dried a-SiO₂ slab with a free OH coverage of 1.4 nm⁻² and strained Si exposed at the surface, surface Si atom (bonded to 5 O; 2.0 Å below the adsorbate-free surface's top heavy atom) beside reacted SiHCl3 (split into Cl3Si (on O) and H (on Si)), adsorbate coverage of 0.69 per nm² by r²SCAN+rVV10 (remark: one small patch, and a learned potential made the glass; the surface is metastable, as it has a lower form; other products may be lower) → shortest bond length Si-O 1.67 Å, longest bond length Si-O 2.02 Å